First-principles data

Q: What does HSE06 give for orthorhombic Sr₃Sc₂N₄ (space group #52)?
A: The calculated band-gap energy is 2.72 eV.